Simulation summary

GGA-PBEsol predicts that the rock salt NiO (001) surface (6.1 Å film) (remark: not the ground state; doubtful) has a spin polarisation near the Fermi level of -30.68 % and a largest spin moment on one atom of 1.119 μB. PET-OMAD-S (machine-learned potential) predicts that the (100) surface of B19 WIr (Pmma) (8.9 Å film) has a surface energy of 2.82 J/m2. GGA-PBE predicts that the Pb_{Ga} defect (site 1 of 3) in AlGa3Ti4 (Pmmm) (1 in 12) (remark: doubtful: it includes the strain energy of another functional's geometry) has a substitution energy of 1.61 eV. PBE+D3 gives AlAs3GaIn (Cm) a hole mass (harmonic mean over directions) of 0.082 m_e. GGA-PBEsol gives the CdHgTe3Zn (11-20) surface (P3m1) (4.5 Å film) an ionization potential of 5.25 eV. SevenNet-l3i5 (machine-learned potential) gives CuO2Sn (P4/nmm) a volume of 16.5 Å³/atom. r2SCAN meta-GGA gives GeHfO8SiSn (I-4) an electron effective mass of 0.39 m_e. GGA-PBEsol gives the (001) surface of HfMoSi (Pnma) (16.3 Å film) a work function of 4.33 eV. r2SCAN meta-GGA predicts that C2N2Nb3Ta (I4/mmm) has a density of states within about 0.4 eV of the Fermi level of 0.400 states/eV per atom and an energy of mixing from Nb2CN and Ta2CN in the P4/mmm structure of 2.101 meV/atom. GGA-PBE predicts that the neutral V_{Li} defect in LiMnPd2 (Fm-3m) (32-atom cell, from the pure elements) (remark: doubtful: it includes the strain energy of another functional's geometry) has a formation energy of 1.51 eV. rev-vdW-DF2 predicts that the neutral V_{N} defect (next to 6 Mo) in Mo3N4W (P-6m2) (32-atom cell, from the pure elements) (remark: doubtful: it includes the strain energy of another functional's geometry) has a formation energy of 1.76 eV. r2SCAN meta-GGA gives NbS4W (P-6m2) (remark: doubtful: the average over energy may be far from the value at the Fermi level itself, and can even change the other way) a density of states within about 0.4 eV of the Fermi level of 0.349 states/eV per atom. PET-OMat-S (machine-learned potential) gives Ni4Pt3 (C2/m) a lowest optical phonon at the zone centre (negative if imaginary) of 88.64 cm⁻¹. GGA-PBEsol predicts that Al4As3P (P-43m) has a Vickers hardness (empirical estimate) of 6.192 GPa, a longitudinal speed of sound in a polycrystal of 6.195 km/s, a transverse speed of sound in a polycrystal of 3.474 km/s and an elastic Debye temperature of 409.4 K. HSE06 hybrid DFT gives the LuNaS2 (11-20) surface (R-3m) (3.8 Å film) an electron affinity of 2.33 eV. GGA-PBEsol gives orthorhombic Br3CsPb a formation energy of -1.44 eV/atom. revPBE+D3(BJ) gives O7Sb2Sn2 (Fd-3m) (remark: doubtful: it includes the strain energy of another functional's geometry) a formation energy of -1.37 eV/atom. GGA-PBEsol gives NZr (P6_3/mmc) (remark: doubtful) a mean Fermi velocity of 4.744 10⁵ m/s. r²SCAN+rVV10 gives the GaV3 (010) surface (Cmmm) (8.3 Å film) a density of states within about 0.2 eV of the Fermi level of 0.933 states/eV per atom. PW91 gives Zn2SeTe (R3m) a calculated smallest direct gap of 0.570 eV. When ZnSe0.5Te0.5 (alloy, F-43m) is measured, the band gap is 2.3 eV. GGA-PBEsol gives InMnH3 (R3m) a lattice constant a of 4.732 Å and a lattice constant c of 6.174 Å. PET-MAD-S 1.6 (machine-learned potential) gives the neutral V_{Si} defect in hexagonal MoSi2 (27-atom cell, Si-rich) a formation energy of 0.97 eV. PBE+D3(BJ) gives the CaO2Sr (11-20) surface (P-6m2) (8.5 Å film) a calculated band gap of 0.96 eV. PBE+D3 gives a sheet of CaCdCl4 (C2/m) (2 layers) a calculated band gap of 4.06 eV.